Simulation summary

formula; symmetry; system; method; work function Φ [eV]
Cu3Si2(01-18) surface; R-3m, #166; -; r²SCAN; 4.51
Si15As11(101) surface; P2/m, #10; -; r²SCAN; 5.03
GeSi7As6; C2/m; (201) surface; r²SCAN; 5.08
MgWMoN4(001) surface; P2/m, #10; -; r²SCAN; 7.01